First-principles data

a-Ta0.9La0.1O2.4–GaN interface | r2SCAN (remark: a learned potential made the glass) | mass density of the insulator 7.07 g/cc | relative permittivity of the insulating film at optical frequencies 4.07
TaO2(100) [P42/mnm]/SnSe(111) [Cmcm] | r2SCAN+rVV10 | smallest cross-interface atomic separation 2.20 angstrom | potential step due to the interface dipole 0.609 eV